hexagonal IrZnGa (P-62m) | LAK | DOS near E_F (about ±0.2 eV) 0.359 states/eV per atom
trigonal ZrSn5O3 (P31m) | vdW-DF2 (remark: doubtful) | DOS near E_F (about ±0.2 eV) 0.546 states/eV per atom